Simulation summary

With DFT-HSE06, we obtain for a Si dangling bond (backed by three O) with P in place of the Si near the interface of SiO2 on Si0.75Ge0.25(001) strained to Si (in the amorphous SiO₂, 3.6 Å away from interface 2) (remark: one site in one model; not checked against measurements) a passivation reaction energy (negative if exothermic) exchanging atoms with black P and Si (Fermi level at mid-gap of Si0.75Ge0.25) of 0.85 eV.
With PW6B95-D3(BJ)//ωB97X-D3(BJ), we obtain for the gas-phase reaction MoO₂Br₂ + CH₃C(O)OH → MoO₂(CH₃C(O)O)Br + HBr (remark: the same calculation in ωB97M-V missed its lab check on transition metals' reaction enthalpies) an enthalpy of reaction at 298 K of 17.7 kJ/mol.
With r²SCAN + T-matrix and Boltzmann transport, we obtain for Br_{O} in β-gallia (orientation-averaged, 1×10²⁰ cm⁻³ defects in the +1 charge state, three-coordinate oxygen site bonded to two octahedral gallium atoms, without scattering by free carriers) (remark: this method missed its lab check on dopants that give free carriers; the defect's scattering is probably a little low; probably a little high, from the phonon mesh) a reduction in lattice thermal conductivity at room temperature of 19 % and an excess thermal resistivity at room temperature of 12 m K/kW.
Calculations on an In atom (bonded to 5 O at 2.08 to 2.25 Å) in amorphous indium zinc oxide with an atomic In:Zn ratio of 1:2 (pristine structure from quench run 5) with HSE06 on r²SCAN geometries (remark: such values missed their lab check, which had only other elements; a learned potential made the glass) yield a quadrupole coupling constant C_Q of ¹¹⁵In of 260 MHz.
With PBEsol ΔSCF on r²SCAN+rVV10 geometries, we obtain for a Mo atom (bonded to O and 4 Cl, and to 2 O of the surface) of intact adsorbed MoOCl4 on hydroxylated monoclinic ZrO2(-111), with 4.5 bridging OH per nm² (coverage 0.75 per nm²) (remark: not checked against measurements; a bond of the surface opens; less sure, as electrons probably drifted into a level that the hole pulls down; less sure for a transition metal in a compound) a Mo 3d5/2 core-level shift relative to Mo bonded to O and 4 Cl in gas-phase MoOCl₄ of -2.52 eV.
Calculations on the reaction InCl3(g) → InCl2* + Cl* (dissociative adsorption; the two halves go to neighbouring atoms of two dimers in one row) at whichever two nearby dimer atoms give the lowest path (bare Si and bare Si) on clean (001) surface of silicon with 2×1 periodicity (2.36 nm² slab cell) with RPBE//r²SCAN+rVV10 (remark: r2SCAN+rVV10 missed its lab check on barriers; a barrierless path may exist; a higher saddle may lie on the way; a lower path may exist; a state with two lone dangling bonds may have a lower, spin-polarized form; its electronic state is in doubt; other bonds change too; the saddle covers only a later part of the step; the saddle covers only part of the step; the saddle may be that of another motion) yield a reverse activation barrier E_a(rev) of 0.06 eV.
With r²SCAN ΔSCF, we obtain for Al on Ge's site next to Si on Ge's site in α-quartz GeO2 in P3121 (charge -1, atom: Al with 4 O at 1.74 to 1.75 Å, part of the defect) (remark: such values missed their lab check, which had only other elements) an Al 2p core-level binding energy shift relative to substitutional Al on the Ge site in charge state -1 of 0.03 eV, an Al 2p initial-state CLS vs. Al_Ge (q = -1) of -0.02 eV and a final-state screening term in ΔE_B(Al 2p) relative to Al_Ge(q = -1) of 0.05 eV.
With RPBE, we obtain for Ti at the coincidence interface of Ir(111) with Ta-terminated WC-type TaN(0001) (one solute atom per 1.02 nm², matched at 16:13 surface cells, rotated by 13.9°, TaN strained by 2.7% and 2.7%) (remark: the same calculation in r2SCAN missed its lab check; an idealized interface, with no sites tried inside the TaN; the conductor would break within itself first) a Rice-Wang strengthening energy per solute atom (positive = strengthening, negative = embrittling), solute remaining on the Ir surface of -0.36 eV.
Calculations on the reaction Si-O + HCl → Si-Cl + H-O of one molecule with one Si-O bond in Si₄O₅N₂ in the amorphous state (minimum encountered when sampling such bonds) with r²SCAN on r²SCAN+rVV10 geometries (remark: barely checked against measurements; a learned potential made the glass; probably about 0.2 eV too low, to judge by coupled cluster on molecules) yield a barrier height ΔE‡ relative to the infinitely separated molecule and glass of 0.34 eV.
With rev-vdW-DF2, we obtain for CpH on the Al-terminated Ni₂Al₃(101̄1) slab a change in zero-point vibrational energy (ZPVE) upon adsorption of 0.02 eV, a q_Bader(ads) of -1.46 e, an adsorbate-induced work function change, one adsorbate per 1.21 nm² of -0.24 eV and a harmonic ν_max of the adsorbate of 3095 cm^-1.
With rev-vdW-DF2 on r²SCAN+rVV10 geometries, we obtain for the reaction Ti-O + H2S → Ti-SH + H-O of one molecule with one Ti-O bond in TiO₂ in the amorphous state (on average for 3 bonds taken as representative) (remark: the same calculation in r2SCAN+rVV10 missed its lab check on reaction energies; a learned potential made the glass; the search is unsure in glasses with a metal; many such bonds gave no path; at some sites the attacked bond doesn't fully break; at some sites it includes a lasting rearrangement of the glass) an energy change on reaction, starting from the free gas and the gas-free glass (negative when favoured) of 2.14 eV.
Calculations on the reaction Ir(EtCp)(cod)* → Ir(cyclo[CCH2CH2CHCHCH2CH2CH])(EtCp)* + H* on Ir(211) precovered with 7.7 O per nm² (1.82 nm² cell, cod: 1,5-cyclooctadiene) with harmonic transition-state theory on rev-vdW-DF2 (remark: this method missed its lab check on clean surfaces' barriers; the barrier may be too high, as the path starts above the reactants' lowest state; may be too fast, as any rise to the separated fragments isn't counted) yield a log10 k_f(200 °C) in s⁻¹ of -6.9, a log10 k_f(300 °C) in s⁻¹ of -3.4 and a log10 k_f(400 °C) in s⁻¹ of -0.8.
With PBEsol on rescaled r²SCAN geometries, we obtain for a self-supporting film (orientation (010), thickness 0.46 nm) of rhodium monosilicide in No. 62 (3-layer slab) (remark: functionals differ widely on its moments) a highest atom-resolved magnetic moment of 0.00 μB.
Calculations on an ordered monolayer of the phosphonic acid C6H7O3P (R-PO(OH)2 → RPO3H* + ½ H2, R = phenyl) on bare Al(111) with BEEF-vdW on rev-vdW-DF2 geometries (remark: not checked against measurements; a thicker slab binds a little more weakly; a small difference, which magnifies errors) yield an incremental reaction energy per added molecule (3.63 → 4.15 nm⁻², negative if exothermic) of -1.5 eV and an incremental reaction energy per added molecule (4.15 → 4.84 nm⁻², negative if exothermic) of -1.3 eV.
With harmonic transition-state theory on optB88-vdW//rev-vdW-DF2, we obtain for cleavage of SiHCl₃* into SiHCl₂* + Cl* on a CoSi₂(111) slab terminated by Si and pre-covered by 0.7 iPr-dad per nm² (1.49 nm² cell, iPr-dad: 1,4-diisopropyl-1,4-diazabutadiene) (remark: the same calculation in rev-vdW-DF2 missed its lab check on clean surfaces' barriers) a log10 k_f(200 °C) in s⁻¹ of 4.1, a log10 k_f(300 °C) in s⁻¹ of 5.5, a log10 k_f(400 °C) in s⁻¹ of 6.4, a base-10 logarithm of the per-site reverse rate constant in s⁻¹ at 300 °C and unit coverages of -1.8 and a log₁₀ of the reaction probability per gas-surface collision at 300 °C, without blocking by the layer of -5.1.
With LAK with a full core hole on r²SCAN geometries, we obtain for an O atom (neighbours In at 2.03 Å (which has 6 O), In at 2.19 Å (6 O), In at 2.20 Å (6 O), In at 2.35 Å (5 O)) in non-crystalline In–Ga–Zn oxide with [In]:[Ga]:[Zn] = 2:1:3 (pristine structure from quench run 2, 1 eV line broadening, absolute energy scale set by the measured peak of ZnO) (remark: not checked against measurements; a learned potential made the glass) a cross section at the 1st of 3 maxima in the O K-edge NEXAFS spectrum of 1.13 Mb, an O K-edge absorption cross section at the 2nd of 3 peaks of 0.77 Mb and an oxygen K-edge X-ray absorption cross section at peak 3 of 3 of 0.61 Mb.
Calculations on a Sn atom (in C4H12N2Sn; bonded to 2 N, and to 2 O of the surface) of the adsorbed product of the step O-H* + O-Sn(NMe2)3* → (O)2Sn(NMe2)2* + HNMe2 (earlier: Sn(NMe2)4 binds at O-H and loses NMe2 as HNMe2) on hydroxyl-covered monoclinic HfO₂(1̄11) with OH densities of 2.3 nm⁻² (terminal) and 2.3 nm⁻² (bridging) (adsorbed at an areal density of 0.76/nm²) with HSE06 ΔSCF on r²SCAN+rVV10 geometries (remark: its lab check passed, but had no case like this; its calibration, in a metal, may not carry over; the product may have lower forms) yield a Sn 3d5/2 core-level binding energy (CLBE, from the surface's pre-adsorption vacuum level, aligned to one measured peak) of 492.01 eV.
Calculations on gaseous GeF(dmamp) (name: (1-dimethylamino-2-methyl-2-propoxo)fluorogermanium) with binary-encounter-Bethe (BEB) theory on Hartree-Fock orbitals with an ωB97M-V threshold (remark: this method missed its lab check) yield a maximum total electron-impact ionization cross section of 22.0 Å².
With optB86b-vdW on r²SCAN geometries, we obtain for Alᵢ in titanium monosilicide in No. 62 (remark: not checked against measurements; it pushes an atom of Si off its site) a solution energy of Al relative to bulk Al of 4.10 eV.
With r²SCAN+rVV10, we obtain for the reaction Sn(CH3CN)* + CH3CN(g) → Sn(CH3CN)2* at a top Sn atom (originally bonded to 6 F) on SnF₄ surface with (001) orientation (lateral cell area of 1.65 nm²) (remark: not checked against measurements; a state may be metastable) a ΔE of ligand uptake of -0.68 eV.
Calculations on the reaction HI* → H* + I* on Ru(0001) precovered with 1.3 hfac per nm² (1.59 nm² cell, hfac: hexafluoroacetylacetonate) with optB88-vdW//rev-vdW-DF2 (remark: the same calculation in rev-vdW-DF2 missed its lab check on clean surfaces' barriers; any barrier to entering the layer is left out; the saddle is mainly another motion than the bond's breaking) yield a transition-state energy relative to the gas-phase reactant of -0.92 eV.
Calculations on a lone Al atom adsorbed on Co(0001) with both in-plane lattice constants expanded by 1.5% with r²SCAN+rVV10 (remark: not checked against measurements) yield an E_a for hopping along the fast-diffusion direction of 0.153 eV.
With DFT-r2SCAN, we obtain for an In atom (bonded to 5 O; 3.22 Å from the defect) at an O vacancy holding one H (charge +1; as H on metal; the missing O was bonded to 2 In and 1 Zn; nearest metals Zn at 1.9 Å, In at 2.2 Å, In at 2.6 Å, Zn at 2.7 Å and In at 3.3 Å) in amorphous indium zinc oxide with an atomic In:Zn ratio of 5:1 (remark: not checked against measurements; a learned potential made the glass; includes a lasting rearrangement of the glass; without the cell's charged background, about 0.2 eV higher per unit of positive charge; with the core hole its sign may differ) an initial-state indium 1s core-electron binding energy minus its mean value in the film without defects of 0.15 eV and a ΔE_B(In 1s, initial state) with respect to the same site in the defect-free cell of -0.21 eV.
Calculations on a surface Ga atom (bonded to 3 As, and to Cl of the adsorbate; 0.2 Å below the adsorbate-free surface's top heavy atom) beside reacted SiHCl3 (split into Cl2HSi (on As) and Cl (on Ga)) on bare GaAs(110) (coverage 0.74 per nm²) with r²SCAN ΔSCF on r²SCAN+rVV10 geometries (remark: its lab check passed, but had no case like this; its calibration, in a metal, may not carry over; other products may be lower) yield a Ga 2p3/2 core-level binding energy (CLBE, from the surface's pre-adsorption vacuum level, aligned to one measured peak) of 1121.98 eV.
With PBEsol on r²SCAN geometries, we obtain for P_i in amorphous Cu₅₀Zr₅₀ (relaxed from the largest voids, site-averaged) (remark: not checked against measurements; a learned potential made the glass; some hops end in hardly any well) a dissolution energy at the saddle point of the lowest-barrier hop, relative to bulk P of -1.40 eV.
Calculations on the antipolar Pbca polymorph of ZrO₂ containing 3.12% yttrium in its cation sublattice and 1.56% chlorine in its anion sublattice (fully relaxed Zr₃₁YO₆₃Cl supercell, one special quasi-random structure) with DFT-PBEsol (remark: not checked against measurements) yield a pseudocubic short-axis length of 5.049 Å, an intermediate axis length of the pseudocubic unit cell of 5.093 Å and a max(a_pc, b_pc, c_pc) of 5.269 Å.
With DFT-r2SCAN, we obtain for vacancy-mediated migration of calcium in titanium mononitride in No. 225 (substitutional on the Ti site, paired with V_Ti) a net atomic charge of Ca from Bader analysis, lowest-energy state of 1.31 e, a local magnetic moment on Ca in the most stable configuration of 0 μB, a ground-state relaxation volume of 3.8 Å^3 and a nearest calcium-nitrogen separation in the lowest-energy state of 2.23 Å.
Calculations on one impact of a neutral 35 eV Ar atom on initially bare Cu(111), after adding 9.1 Cl per nm² (incident along the normal, aimed at a point 0.1 Å from the middle of the widest gap between the top atoms, on a line that passes 0.09 Å from Cu 0.5 Å below the top and 1.39 Å from Cu 2.5 Å below the top, slab at 0 K, depths below the host's highest atom, negative above it) with r²SCAN molecular dynamics (remark: one trajectory, not a mean) yield a distance from the projectile to the nearest atom at 1 fs of 3.73 Å, a distance from the projectile to the nearest atom at 6 fs of 3.34 Å, a distance from the projectile to the nearest atom at 11 fs of 2.69 Å, a distance from the projectile to the nearest atom at 16 fs of 2.04 Å, a distance from the projectile to the nearest atom at 21.4 fs of 1.43 Å and a distance from the projectile to the nearest atom at 23.9 fs of 1.30 Å.
With DD-PBE0 on HSE06 geometries, we obtain for Cd_{Al} in alpha-aluminium oxide (charge 0, spin 1/2, about C1 symmetry, nucleus: O with 3 Al at 1.82 to 1.95 Å and 1 Cd at 2.23 Å, 2.67 Å from the atom with the most spin) (remark: the sign means little, as η is near 1) an eQV_zz/h at the ¹⁷O nucleus of 1.88 MHz.
With DFT-r2SCAN, we obtain for an O atom (bonded to 3 In; to 4 In without the defect; 3.64 Å from the defect) at an O vacancy holding two H (charge 0; as two H on metals; the missing O was bonded to 2 In and 1 Ga; nearest metals In at 1.8 Å, Ga at 2.0 Å, In at 2.9 Å, Zn at 3.1 Å and In at 3.3 Å) in amorphous In-Ga-Zn oxide (In:Ga:Zn = 3:1:1) (remark: not checked against measurements; a learned potential made the glass; includes a lasting rearrangement of the glass; with the core hole its sign may differ) an initial-state oxygen 1s core-electron binding energy minus its mean value in the film without defects of 0.05 eV and a ΔE_B(O 1s, initial state) with respect to the same site in the defect-free cell of -0.37 eV.
Calculations on the reaction Rh(CH2CHCHCH2)(Cp)* → Rh(CH2CHCHCH2)* + (Cp)* on Rh(211) precovered with 11.2 H per nm² (simulation cell of 1.78 nm² in the surface plane) with harmonic transition-state theory on optB88-vdW//rev-vdW-DF2 (remark: the same calculation in rev-vdW-DF2 missed its lab check on clean surfaces' barriers; may be too fast, as any rise to the separated fragments isn't counted) yield a log10 k_f(200 °C) in s⁻¹ of 10.5, a log10 k_f(300 °C) in s⁻¹ of 11.0, a log10 k_f(400 °C) in s⁻¹ of 11.4 and a log₁₀ of the reaction probability per gas-surface collision at 300 °C, without blocking by the layer of 0.0.
With r²SCAN+rVV10, we obtain for the band of the Si-O stretch of OH bonded to Si (mixed with the bend of OH bonded to Si; motion of the slab's own bonds; the higher in wavenumber of 2 such; 5 modes per cell) at the reacting site before the step B-O-H* + HfCl4 → B-O-HfCl3* + HCl (earlier: BCl3 binds at O-H and loses Cl as HCl, then H2O replaces the grafted group's Cl with OH, releasing HCl (twice)) on α-cristobalite SiO2(101) with 4.9 single silanols per nm² (1.6 nm² cell) (remark: not checked against measurements) an IR intensity per cell with the field normal to the surface of 230 km/mol.